Simulation summary

Task: estimate the r2SCAN and HSE06 result for rhombohedral Mg2ScCr3S8 [R-3m].
Answer: strongest infrared line wavenumber 291 cm-1, intensity of the strongest infrared line 1607 km/mol, total IR intensity 6005 km/mol and highest polar longitudinal optical phonon frequency 419 cm-1